With r2SCAN+rVV10, we obtain for WF6 adsorbed on hydroxylated monoclinic HfO2(-111), with 2.3 terminal OH and 2.3 bridging OH per nm² (coverage 0.76 per nm², intact) (remark: not checked against measurements) a binding energy to the surface (negative if bound) of -2.74 eV.